We ran rev-vdW-DF2 on r²SCAN+rVV10 geometries on one Ru atom on free-standing monolayer 1H-MoS2 with two neighbouring S vacancies in the upper face (remark: the same calculation in r2SCAN+rVV10 missed its lab check) and found that its binding energy (at its deepest site, against the free atom, positive if bound) is 5.33 eV, its energy relative to the free atom (at the transition state for passing through) is -2.54 eV, its energy relative to an adatom on the pristine sheet (at its deepest site) is -2.13 eV and its energy relative to an adatom on the pristine sheet (at the transition state for passing through) is 0.66 eV.